| Crystal | Functional | Remark | Result |
|---|---|---|---|
| isolated Nb atom adsorbed at the B-type ledge of Au(111) (triangular microfacet geometry) | transition-state theory on RPBE with r2SCAN+rVV10's prefactor | the same calculation in r2SCAN+rVV10 missed its lab check on barriers | rate per path of hopping on the terrace (25 °C) 7.4e+09 s⁻¹; rate per path of hopping on the terrace (100 °C) 2.4e+10 s⁻¹; rate per path of hopping on the terrace (250 °C) 8.9e+10 s⁻¹ |
| a single Al adatom at an A step (with a square microfacet), with W in every second site of its edge, of Al(111) | transition-state theory on RPBE with PBEsol's prefactor | the same calculation in r2SCAN+rVV10 missed its lab check on barriers; the adatom is metastable, as it's lower once it enters or rearranges the surface; the added element's arrangement is assumed | rate per path of hopping on the terrace (25 °C) 1.2e+09 s⁻¹; rate per path of hopping on the terrace (100 °C) 6.3e+09 s⁻¹; rate per path of hopping on the terrace (250 °C) 4.2e+10 s⁻¹; rate per path of hopping on the terrace (400 °C) 1.2e+11 s⁻¹ |
| isolated Pt adatom at the A-type step (square microfacet) of Ag(111) | transition-state theory on r2SCAN+rVV10 | this method missed its lab check on barriers; the adatom is metastable, as it's lower once it enters or rearranges the surface | rate per path of hopping on the terrace (25 °C) 2.8e+10 s⁻¹; rate per path of hopping on the terrace (100 °C) 6.2e+10 s⁻¹ |
| isolated Hf adatom at the A-type step (square microfacet) of Re(0001) | transition-state theory on RPBE with r2SCAN+rVV10's prefactor | the same calculation in r2SCAN+rVV10 missed its lab check on barriers | rate per path of hopping on the terrace (25 °C) 1.1e+10 s⁻¹; rate per path of hopping on the terrace (100 °C) 2.9e+10 s⁻¹ |
| Sn adatom at a close-packed Ni(100) step | transition-state theory on r2SCAN+rVV10 with RPBE's prefactor | this method missed its lab check on barriers | rate per path of hopping on the terrace (25 °C) 1800 s⁻¹; rate per path of hopping on the terrace (100 °C) 120000 s⁻¹; rate per path of hopping on the terrace (250 °C) 1.4e+07 s⁻¹; rate per path of hopping on the terrace (400 °C) 2e+08 s⁻¹ |
| a single Bi adatom at an A step (with a square microfacet) of Co(0001) | transition-state theory on RPBE | the same calculation in r2SCAN+rVV10 missed its lab check on barriers; only a scale, as the barrier is under 3 kT | rate per path of hopping on the terrace (25 °C) 8.9e+10 s⁻¹; rate per path of hopping on the terrace (100 °C) 1.4e+11 s⁻¹; rate per path of hopping on the terrace (250 °C) 2.2e+11 s⁻¹; rate per path of hopping on the terrace (400 °C) 2.9e+11 s⁻¹ |
| a single Au adatom at an A step (with a square microfacet) of Ru(0001) | transition-state theory on RPBE with PBEsol's prefactor | the same calculation in r2SCAN+rVV10 missed its lab check on barriers | rate per path of hopping on the terrace (25 °C) 2.3e+10 s⁻¹ |
| a single Ir adatom at a close-packed step of Nb(110) | transition-state theory on RPBE with PBEsol's prefactor | the same calculation in r2SCAN+rVV10 missed its lab check on barriers; the adatom is metastable, as it's lower once it enters or rearranges the surface; the slab's magnetism may be an artefact | rate per path of hopping on the terrace (25 °C) 860 s⁻¹; rate per path of hopping on the terrace (100 °C) 59000 s⁻¹; rate per path of hopping on the terrace (250 °C) 7.3e+06 s⁻¹; rate per path of hopping on the terrace (400 °C) 1e+08 s⁻¹ |